Q: What does PBEsol give for Sn5Si3 (space group P3m1, No. 156) (-0.75% (0001) biaxial strain)?
A: The average DOS within approximately ±0.2 eV of the Fermi level is 0.167 states/eV per atom, the E(ε) − E(0) is 1.001 meV/atom and the mean in-plane normal stress in the tension-positive convention is -0.765 GPa.

Task: estimate the PBE result for Li2NbOsS6 (space group R-3, No. 148) (at p = 2 GPa).
Answer: average DOS within approximately ±0.2 eV of the Fermi level 0.695 states/eV per atom